With r²SCAN, we obtain for the (110) surface of Fe3Al5 (P4/mmm) (6.2 Å film) (remark: doubtful) a DOS near E_F (about ±0.2 eV) of 0.405 states/eV per atom, a DOS spin polarization near E_F of -31.58 % and a maximum site-projected spin moment of 2.591 Bohr magnetons. With DFT-LDA, we obtain for tetragonal ZrCuSiP (P4/nmm) a DOS near E_F (about ±0.2 eV) of 0.166 states/eV per atom. Calculations on a (110) thin film of Pd2AuZn (thickness t ≈ 9 Å) with HSE03 yield a DOS near E_F (about ±0.2 eV) of 0.200 states/eV per atom. Calculations on the (11-20) surface of MnCuGa (P-6m2) (4.1 Å film) with AM05 yield a DOS near E_F (about ±0.2 eV) of 0.845 states/eV per atom, a DOS spin polarization near E_F of -52.67 % and a maximum site-projected spin moment of 3.293 Bohr magnetons. Calculations on monoclinic TiNbSi4(100) surface (C2/m) (20.4 Å thick film) with HSE yield a DOS near E_F (about ±0.2 eV) of 0.395 states/eV per atom. With HSE, we obtain for MnP-type VS(010) surface (7.9 Å thick film) a DOS near E_F (about ±0.2 eV) of 0.569 states/eV per atom. With BEEF-vdW, we obtain for cubic RuCuAl2(110) surface (Fm-3m) (10.5 Å thick film) a DOS near E_F (about ±0.2 eV) of 0.418 states/eV per atom. With HSE, we obtain for rhombohedral CoCu5Sn6(11-20) surface (R-3) (7.0 Å thick film) a DOS near E_F (about ±0.2 eV) of 0.431 states/eV per atom. With r2SCAN-L, we obtain for tetragonal Hf2Si (I4/mcm) a DOS near E_F (about ±0.2 eV) of 0.370 states/eV per atom. With GGA-PBEsol, we obtain for a (10-11) film of IrPd2Sn4 (about 11 Å thick (on the ordered crystal's own axes), with Ga for the outermost Sn) a DOS near E_F (about ±0.2 eV) of 0.387 states/eV per atom. With r2SCAN+SOC, we obtain for orthorhombic TaPt(001) surface (Pmma) (14.9 Å thick film) a DOS near E_F (about ±0.2 eV) of 0.794 states/eV per atom. Calculations on a nanosheet of monoclinic NbPtS2Se2 (Pm) (5L) with HSE06+D3(BJ) yield a DOS near E_F (about ±0.2 eV) of 0.389 states/eV per atom. With vdW-DF-cx, we obtain for orthorhombic RuCoNi(010) surface (Pmm2) (12.5 Å thick film) a DOS near E_F (about ±0.2 eV) of 1.436 states/eV per atom, a DOS spin polarization near E_F of -27.77 % and a maximum site-projected spin moment of 1.594 Bohr magnetons. Calculations on LaRuFeSi2 (I-4m2) with vdW-DF-cx yield a DOS near E_F (about ±0.2 eV) of 0.587 states/eV per atom. With r2SCAN+rVV10, we obtain for cubic PdNi4S8(001) surface (F-43m) (14.2 Å thick film) a DOS near E_F (about ±0.2 eV) of 0.490 states/eV per atom. Calculations on rhombohedral NiAuSn6 (R-3) with GGA-PBEsol yield a DOS near E_F (about ±0.2 eV) of 0.403 states/eV per atom. With r²SCAN, we obtain for the (100) surface of Zr5NO2 (C2/c) (10.1 Å film) a DOS near E_F (about ±0.2 eV) of 0.821 states/eV per atom. Calculations on the (100) surface of Sc2AgGa2 (P4/mbm) (13.4 Å film) with HSE yield a DOS near E_F (about ±0.2 eV) of 0.589 states/eV per atom. Calculations on rhombohedral GaGeSb (R-3m) with HSE12 yield a DOS near E_F (about ±0.2 eV) of 0.032 states/eV per atom. With DFT-LDA, we obtain for cubic TiNbWAl(110) surface (F-43m) (9.0 Å thick film) a DOS near E_F (about ±0.2 eV) of 0.780 states/eV per atom. With GGA-PBEsol, we obtain for tetragonal Ru4NiAl5(101) surface (P4/mmm) (11.7 Å thick film) a DOS near E_F (about ±0.2 eV) of 0.750 states/eV per atom. Calculations on rhombohedral Hf2CSn(11-20) surface (R3m) (8.2 Å thick film) with HSE yield a DOS near E_F (about ±0.2 eV) of 0.351 states/eV per atom. Calculations on the (110) surface of CV2 (Pbcn) (7.1 Å film) with HSEsol yield a DOS near E_F (about ±0.2 eV) of 0.317 states/eV per atom. Calculations on rhombohedral V2Mo2Al3(0001) surface (R-3m) (12.3 Å thick film) with HSE yield a DOS near E_F (about ±0.2 eV) of 0.506 states/eV per atom.